Computed values

r2SCAN run on La5Cu4P4O4Cl2 (I4/mmm, No. 139) finished: K_0 = 86 GPa
r2SCAN run on Zr2TiNi3PdAs4 (Pm, No. 6) finished: Zr 4d contribution to N(E_F) in states per eV per Zr atom = 0.24, Ti 3d contribution to N(E_F) in states per eV per Ti atom = 0.46, Ni 3d contribution to N(E_F) in states per eV per Ni atom = 0.18, Pd 4d contribution to N(E_F) in states per eV per Pd atom = 0.077, As 4s contribution to N(E_F) in states per eV per As atom = 0.004, As 4p contribution to N(E_F) in states per eV per As atom = 0.064
r2SCAN+rVV10 run on hafnium niobium selenide HfNbSe4 (C2/m, No. 12) finished: shear modulus = 28.2 GPa, Young modulus = 68.3 GPa, Poisson's ratio ν = 0.21, density = 6.92 g/cm3, bulk modulus = 33.4 GPa, universal elastic anisotropy (A_U) = 2.9
r2SCAN run on ZnGa2Al4 (R-3m) finished: average Bader charge of Zn = -0.44 e, average Bader charge of Ga = -0.49 e, average Bader charge of Al = 0.36 e